First-principles data

Crystal	Theory	Remark	ΔE of reaction with adsorbates at infinite separation [eV]
reaction Rh(C2H4)(Cp)* → Rh(Cp)* + C2H4* on Rh(100)	RPBE//rev-vdW-DF2	this method puts whole depositions too far uphill; a bond is so stretched that an adsorbate may be little more than its pieces; a pose with a barely broken bond is lower	-0.54